Interstitial Si in beta-Si3N4 (P63/m) (charge +3, Cs symmetry) was studied in RPBE at r²SCAN's lattice (remark: further local modes may be missing), where its defect bond length d_Si-N (shortest) equals 1.770 Å.